| compound | symmetry | theory | result |
|---|---|---|---|
| ScMo₁₃P₉ | P6̄m2, No. 187 | DFT-r2SCAN | product of resistivity and electron mean free path along the least favourable axis 35.7 ×10⁻¹⁶ Ω m² |
| Pd5AuSn3 | P63/mcm | DFT-r2SCAN | product of resistivity and electron mean free path along the least favourable axis 19.7 ×10⁻¹⁶ Ω m² |
| Sc₄SbAsSe₂ | P2/m, No. 10 | DFT-r2SCAN | product of resistivity and electron mean free path along the least favourable axis 20.0 ×10⁻¹⁶ Ω m² |
| CaYGa₃ | Cmcm, No. 63 | DFT-r2SCAN | product of resistivity and electron mean free path along the least favourable axis 63.3 ×10⁻¹⁶ Ω m² |
| Sc₂Al | I4/mmm, No. 139 | DFT-r2SCAN | product of resistivity and electron mean free path along the least favourable axis 16.3 ×10⁻¹⁶ Ω m² |
| ScMn₂B₆ | Immm, No. 71 | DFT-r2SCAN | product of resistivity and electron mean free path along the least favourable axis 31.6 ×10⁻¹⁶ Ω m² |
| TbNpPo4 | Imm2 | r2SCAN+rVV10 | product of resistivity and electron mean free path along the least favourable axis 123 ×10⁻¹⁶ Ω m²; transport spin polarisation -21 % |
| BaVSeS₂ | Amm2, No. 38 | DFT-r2SCAN | product of resistivity and electron mean free path along the least favourable axis 242 ×10⁻¹⁶ Ω m²; transport spin polarisation 84 % |
| Sc6Ni5Rh | Cmmm | DFT-r2SCAN | product of resistivity and electron mean free path along the least favourable axis 8.84 ×10⁻¹⁶ Ω m² |
| BaRhIn6 | P4/mmm | DFT-r2SCAN | product of resistivity and electron mean free path along the least favourable axis 31.7 ×10⁻¹⁶ Ω m² |
| Pt12CuSn3 | P4/mmm | DFT-r2SCAN | product of resistivity and electron mean free path along the least favourable axis 43.0 ×10⁻¹⁶ Ω m² |
| La3Rh8Sn | R3m | DFT-r2SCAN | product of resistivity and electron mean free path along the least favourable axis 22.2 ×10⁻¹⁶ Ω m² |